{"compound": "Ti-Ru-Al compound Ti5Ru8Al3", "space_group": "P2/m", "system": "point defect v_Ti^0 (next to 8 Ru), relative to the pure elements, supercell of 32 atoms", "method": "DFT (PBEsol)", "defect formation enthalpy ΔHf [eV]": 5.2}
{"compound": "TiAgF6 (titanium silver fluoride)", "space_group": "P-1", "system": "point defect O_i^0, relative to the pure elements, supercell of 32 atoms", "method": "r2SCAN meta-GGA", "defect formation enthalpy ΔHf [eV]": 2.3}